DFT results

Within AM05, SrHfSe3 (strontium hafnium selenide) in P-1, no. 2 (remark: doubtful: it includes the strain energy of another functional's geometry) is found to have a formation energy of -1.5 eV/atom.